First-principles data

Ge<sub>7</sub>S<sub>2</sub>Se<sub>3</sub>Te<sub>2</sub> (Cm, monoclinic), S<sub>Te</sub><sup>0</sup> center (site 2 of 2), 42-atom cell, from the pure elements by DFT (LDA) (remark: doubtful: it includes the strain energy of another functional's geometry) -> energy of formation -0.24 eV
Ta<sub>3</sub>V<sub>7</sub>Ge<sub>6</sub> (P-62m, hexagonal), Ta<sub>V</sub><sup>0</sup> center (5-fold site), 32-atom cell, from the pure elements by rMS-RPBEl (remark: doubtful: it includes the strain energy of another functional's geometry) -> energy of formation -0.07 eV
K3TaSeTe3 (R3m), neutral Ta-on-Te antisite, 32-atom cell, from the pure elements by MACE-MPA-0 (machine-learned potential) -> energy of formation 6.69 eV
TiTaRu<sub>4</sub>Al<sub>2</sub> (P4/mmm, tetragonal), v<sub>Al</sub><sup>0</sup> center (site 2 of 2), 32-atom cell, from the pure elements by SOGGA (remark: doubtful: it includes the strain energy of another functional's geometry) -> energy of formation 5.55 eV
Cd<sub>5</sub>ZnS<sub>4</sub>Te<sub>2</sub> (P3m1, trigonal), v<sub>S</sub><sup>0</sup> center (site 1 of 4), 36-atom cell, from the pure elements by hybrid DFT (HSE06) (remark: doubtful: it includes the strain energy of another functional's geometry) -> energy of formation 3.11 eV
GeSi<sub>13</sub> (P1, triclinic), Ge<sub>Si</sub><sup>0</sup> center (site 7 of 7), 42-atom cell, Ge-rich by DFT (PBEsol) -> energy of formation 0.04 eV
MgPb<sub>3</sub>S<sub>3</sub>Se (R3m, rhombohedral), v<sub>Se</sub><sup>0</sup> center, 32-atom cell, from the pure elements by MACE-MPA-0 (machine-learned potential) -> energy of formation 1.84 eV
Ag4Al3 (R3), neutral Al-on-Ag antisite (site 1 of 2), 28-atom cell, Ag-rich by DFT (PBEsol) -> energy of formation 0.42 eV